First-principles data

crystal, symmetry, system, method, result
Ga3Zn2Sr, #191, -, HSE06 hybrid DFT, density of states within about 0.2 eV of the Fermi energy 0.335 states/eV per atom
In2AgAsS2, #119, external pressure of 2 GPa, r2SCAN+rVV10, computed energy band gap 0.30 eV
GaZn2CsSe4, #23, -, r2SCAN+D3(BJ)-ATM, lowest zone-center optical phonon frequency (negative if imaginary) -42.07 1/cm; average ε∞ 4.941; polarization-averaged long-wavelength refractive index 2.223
NiMg2O3, #71, -, HSE06 hybrid DFT, lattice parameter a 2.967 Å; b lattice parameter 4.190 Å; lattice constant c 8.868 Å; crystallographic density Dx 4.679 g/cc; average nearest-neighbor distance ⟨dNN⟩ 2.090 Å; minimum first-shell coordination distance d_min of Mg 2.085 Å
GaTiMg2, #123, -, vdW-DF3-opt2, density of states within about 0.2 eV of the Fermi energy 0.594 states/eV per atom; Fermi velocity averaged over the Fermi surface 3.518 10⁵ m/s
AlW, #141, -, AM05, density of states within about 0.4 eV of the Fermi energy 0.309 states/eV per atom; energy per atom referenced to the P4/nmm structure 67.03 meV/atom
YKTe2, #164, -, r2SCAN meta-GGA, E_f -1.66 eV per atom
Zn7Se2Te5, #12, -, HSE06 hybrid DFT, computed energy band gap 0.00 eV